First-principles data

ωB97M-V/SMD//B3LYP-D4 predicts that the intermediate in the aqueous oxidation of the Si-H bond of Si(OSiH3)(SiH3)2-H (a cluster model of silicon's native oxide) by H2O2 with F⁻ (3 further explicit waters, etchant at 1 mol/L, its parts already together, multistep oxidation; at this point: adduct) has a Wiberg bond index (WBI) for the Si-H bond to the departing group of 0.89, an IAO net charge q(Si) of the central atom of 0.68 e and an IAO partial charge of the leaving hydrogen atom of -0.16 e.

ωB97M-V/SMD//B3LYP-D4 predicts that the first intermediate in the aqueous cleavage of the Si-H bond of Si(OSiH3)(SiH3)2-H (a cluster model of silicon's native oxide) by OH⁻ with N(CH3)4⁺ (3 further explicit waters, etchant at 1 mol/L, its parts already together, associative path; at this point: adduct) has a Wiberg bond index (WBI) for the Si-H bond to the departing group of 0.90, an IAO net charge q(Si) of the central atom of 0.71 e and an IAO partial charge of the leaving hydrogen atom of -0.17 e.

ωB97M-V/SMD//B3LYP-D4 predicts that the intermediate in the aqueous oxidation of the Si-H bond of Si(OH)3-H by H2O2 with HF (3 further explicit waters, etchant at 1 mol/L, its parts already together, multistep oxidation; at this point: adduct) has a Wiberg bond index (WBI) for the Si-H bond to the departing group of 0.80, an IAO net charge q(Si) of the central atom of 1.63 e and an IAO partial charge of the leaving hydrogen atom of -0.24 e.

ωB97M-V/SMD//B3LYP-D4 predicts that the second transition state in the aqueous cleavage of the Si-H bond of Si(SiH3)(OH)2-H (a cluster model of silicon) by F⁻ with NH4⁺ (3 further explicit waters, etchant at 1 mol/L, its parts already together, associative path; at this point: Si-H breaks and H transfer) has a Wiberg bond index (WBI) for the Si-H bond to the departing group of 0.25, an IAO net charge q(Si) of the central atom of 1.48 e and an IAO partial charge of the leaving hydrogen atom of -0.31 e.

ωB97M-V/SMD//B3LYP-D4 gives the first transition state in the aqueous oxidation of the Si-H bond of Si-H at a corner of a ten-atom cage cut from silicon and capped with H, as on a (111) face (a cluster model of silicon) by ClO⁻ (3 further explicit waters, etchant at 1 mol/L, multistep oxidation; at this point: Si-O forms) a Wiberg bond index (WBI) for the Si-H bond to the departing group of 0.94, an IAO net charge q(Si) of the central atom of 0.16 e, an IAO partial charge of the leaving hydrogen atom of -0.10 e and a Wiberg bond index of the forming Si–O bond of 0.11.

ωB97M-V/SMD//B3LYP-D4 predicts that the second transition state in the aqueous cleavage of the Si-H bond of SiH(GeH3)(OH)-H (a cluster model of SiGe) by water (3 further explicit waters, in pure water, associative path; at this point: Si-H breaks and H transfer) has a Wiberg bond index (WBI) for the Si-H bond to the departing group of 0.36, an IAO net charge q(Si) of the central atom of 1.15 e and an IAO partial charge of the leaving hydrogen atom of -0.28 e.

ωB97M-V/SMD//B3LYP-D4 gives the first transition state in the aqueous cleavage of the Si-H bond of SiH2(NH2)-H (a cluster model of hydrogen-rich nitride or polysilazane) by water (3 further explicit waters, in pure water, associative path; at this point: Si-O forms and 4 H transfers) a Wiberg bond index (WBI) for the Si-H bond to the departing group of 0.92, an IAO net charge q(Si) of the central atom of 0.94 e, an IAO partial charge of the leaving hydrogen atom of -0.17 e and a Wiberg bond index of the forming Si–O bond of 0.30.

ωB97M-V/SMD//B3LYP-D4 gives the intermediate in the aqueous cleavage of the Si-H bond of Si-H on the dimer of a nine-atom cage cut from Si(100) and capped with H (a cluster model of silicon) by NH2O⁻ (3 further explicit waters, etchant at 1 mol/L, associative path; at this point: adduct) a Wiberg bond index (WBI) for the Si-H bond to the departing group of 0.88, an IAO net charge q(Si) of the central atom of 0.36 e, an IAO partial charge of the leaving hydrogen atom of -0.15 e and a bond order (Wiberg) of the new Si–O linkage of 0.35.

ωB97M-V/SMD//B3LYP-D4 gives the first transition state in the aqueous oxidation of the Si-H bond of Si(SiH3)F2-H (a cluster model of silicon) by peracetic acid with HF (3 further explicit waters, etchant at 1 mol/L, its parts already together, multistep oxidation; at this point: Si-O forms and 3 H transfers) a Wiberg bond index (WBI) for the Si-H bond to the departing group of 0.86, an IAO net charge q(Si) of the central atom of 1.30 e, an IAO partial charge of the leaving hydrogen atom of -0.19 e and a Wiberg bond index of the forming Si–O bond of 0.32.

ωB97M-V/SMD//B3LYP-D4 gives the second transition state in the aqueous cleavage of the Si-H bond of Si(SiH3)3-H (a cluster model of silicon) by F⁻ (2 further explicit waters, etchant at 1 mol/L, associative path; at this point: Si-H breaks and H transfer) a Wiberg bond index (WBI) for the Si-H bond to the departing group of 0.05, an IAO net charge q(Si) of the central atom of 0.51 e and an IAO partial charge of the leaving hydrogen atom of -0.14 e.

ωB97M-V/SMD//B3LYP-D4 predicts that the first transition state in the aqueous cleavage of the Si-H bond of SiH(GeH3)2-H (a cluster model of SiGe) by F⁻ with NH4⁺ (3 further explicit waters, etchant at 1 mol/L, its parts already together, associative path; at this point: Si-F forms) has a Wiberg bond index (WBI) for the Si-H bond to the departing group of 0.93, an IAO net charge q(Si) of the central atom of 0.44 e, an IAO partial charge of the leaving hydrogen atom of -0.15 e and a Wiberg bond index of the forming Si–F bond of 0.14.

ωB97M-V/SMD//B3LYP-D4 predicts that the first transition state in the aqueous cleavage of the Si-H bond of SiH-H on an edge of a ten-atom cage cut from silicon and capped with H, as on a (100) face (a cluster model of silicon) by water (helped by NH3) (3 further explicit waters, etchant at 1 mol/L, associative path; at this point: Si-O forms and H transfer) has a Wiberg bond index (WBI) for the Si-H bond to the departing group of 0.94, an IAO net charge q(Si) of the central atom of 0.36 e, an IAO partial charge of the leaving hydrogen atom of -0.12 e and a Wiberg bond index of the forming Si–O bond of 0.15.